Simulation summary

lanthanum-doped wurtzite GaN (16.7% of cation sites), (0001) film at -1% biaxial strain, one quasi-random Ga40La8N48 cell, single domain by DFT (r2SCAN) (remark: not checked against measurements) => piezoelectric constant e33 0.71 C/m², piezoelectric constant e31 -0.57 C/m², piezoelectric constant e15 -0.50 C/m², piezoelectric constant e31,f of a clamped film -0.82 C/m²
Zr-doped wurtzite AlN with Zr on 12.5% of cation sites and charge-compensating vacancies on 4.17% of cation sites, stress-free, one quasi-random Al40Zr6N48 cell, single domain by DFT-LDA (remark: not checked against measurements) => piezoelectric constant e33 2.54 C/m², piezoelectric constant e31 -0.62 C/m², piezoelectric constant e15 -0.29 C/m², piezoelectric constant e31,f of a clamped film -1.77 C/m²
Ce-doped polar orthorhombic ZrO2 (Pca2₁) with Ce on 6.25% of cation sites, (111) film at -1% biaxial strain, one quasi-random Zr30Ce2O64 cell, single domain, axis 1 the long one and 3 along the polarization as counted from fluorite by DFT (PBEsol) (remark: not checked against measurements) => piezoelectric constant e33 -1.82 C/m², piezoelectric constant e31 -1.28 C/m², piezoelectric constant e32 -1.81 C/m², piezoelectric constant e15 -0.16 C/m², piezoelectric constant e24 0.80 C/m²
scandium-doped Hf0.5Zr0.5O2 in the polar Pca2_1 phase, Sc on 12.5% of cation sites with compensating V_O on 3.12% of O sites, stress-free, one quasi-random Hf14Zr14Sc4O62 cell, single domain, axis 1 the long one and 3 along the polarization as counted from fluorite by r²SCAN+rVV10 (remark: not checked against measurements; functionals disagree widely) => piezoelectric constant e33 -0.05 C/m²
magnesium-doped Hf0.5Zr0.5O2 in the polar Pca2_1 phase, Mg on 3.12% of cation sites with compensating V_O on 1.56% of O sites, (111) film at +3% biaxial strain, one quasi-random Zr16Hf15MgO63 cell, single domain, axis 1 the long one and 3 along the polarization as counted from fluorite by DFT (r2SCAN) (remark: not checked against measurements) => piezoelectric constant e33 -1.75 C/m², piezoelectric constant e31 -4.08 C/m², piezoelectric constant e32 -2.41 C/m², piezoelectric constant e15 -0.54 C/m², piezoelectric constant e24 0.72 C/m²
boron-doped wurtzite Al0.67Sc0.33N (8.33% of cation sites), (0001) film at +3% biaxial strain, one quasi-random Al28Sc16B4N48 cell, single domain by DFT-LDA (remark: not checked against measurements; functionals disagree widely) => piezoelectric constant e33 4.27 C/m²
Pca2_1 Hf0.5Zr0.5O2:(Gd,Sc) with 6.25% Gd and 6.25% Sc on the cation sublattice and 3.12% charge-compensating V_O on the O sublattice, stress-free, one quasi-random Hf14Zr14Gd2Sc2O62 cell, single domain, axis 1 the long one and 3 along the polarization as counted from fluorite by r²SCAN+rVV10 (remark: not checked against measurements; the polar phase is strongly distorted; functionals disagree widely) => piezoelectric constant e33 0.03 C/m²
polar orthorhombic (Pca21) Hf0.5Zr0.5O2 with Gd on 3.12% of the cation sites, Ga on 3.12% of the cation sites and compensating vacancies on 1.56% of the O sites, stress-free, one quasi-random Hf15Zr15GdGaO63 cell, single domain, axis 1 the long one and 3 along the polarization as counted from fluorite by DFT (PBEsol) (remark: not checked against measurements) => piezoelectric constant e33 -1.19 C/m², piezoelectric constant e31 -1.18 C/m², piezoelectric constant e32 -1.38 C/m², piezoelectric constant e15 -0.14 C/m², piezoelectric constant e24 0.79 C/m²
wurtzite GaN with Ca on 12.5% of the cation sites and Si on 12.5% of the cation sites, stress-free, one quasi-random Ga36Ca6Si6N48 cell, single domain by hybrid DFT (HSE06) (remark: not checked against measurements) => piezoelectric constant e33 0.82 C/m², piezoelectric constant e31 -0.34 C/m², piezoelectric constant e15 -0.30 C/m², piezoelectric constant e31,f of a clamped film -0.60 C/m²
polar orthorhombic (Pca21) HfO2 with Sc on 6.25% of the cation sites and W on 3.12% of the cation sites, stress-free, one quasi-random Hf29Sc2WO64 cell, single domain, axis 1 the long one and 3 along the polarization as counted from fluorite by hybrid DFT (HSE06) (remark: not checked against measurements) => piezoelectric constant e33 -1.40 C/m², piezoelectric constant e31 -2.27 C/m², piezoelectric constant e32 -1.54 C/m², piezoelectric constant e15 -0.38 C/m², piezoelectric constant e24 0.52 C/m²
polar orthorhombic (space group No. 29, Pca2_1) ZrO2 containing Mo on 12.5% of cation sites and compensating cation-site vacancies on 6.25% of cation sites, stress-free, one quasi-random Zr26Mo4O64 cell, single domain, axis 1 the long one and 3 along the polarization as counted from fluorite by DFT (r2SCAN) (remark: not checked against measurements; functionals disagree widely) => piezoelectric constant e33 -1.17 C/m²
polar orthorhombic (Pca21) Hf0.25Zr0.75O2, stress-free, one quasi-random Zr24Hf8O64 cell, single domain, axis 1 the long one and 3 along the polarization as counted from fluorite by r²SCAN+rVV10 (remark: not checked against measurements) => piezoelectric constant e33 -1.59 C/m², piezoelectric constant e31 -1.64 C/m², piezoelectric constant e32 -1.78 C/m², piezoelectric constant e15 -0.25 C/m², piezoelectric constant e24 0.71 C/m²